Calculated properties

Sc2Rh3Ga (10-10) surface (P-3m1, no. 164), 3.8 Å thick layer by r2SCAN+SOC => work function 3.95 eV
ordered La2AsTe0.5S0.5 (110) surface (Imma, no. 74), 15.3 Å thick layer by PET-OMAD-S (machine-learned potential) => surface energy 0.48 J/m²